DFT results

B3LYP-D4/C-PCM with 12 explicit outer waters gives the aqueous species MnF$_{4}$(H$_{2}$O)$_{2}$²⁻ (octahedral, spin multiplicity 6) a mean Mn–F bond distance of 2.132 angstrom, an average Mn–O$_{w}$ bond distance of 2.280 angstrom, a number of hydrogen bonds donated to outer-sphere water molecules of 4 and a count of accepted hydrogen bonds from outer-sphere water of 9.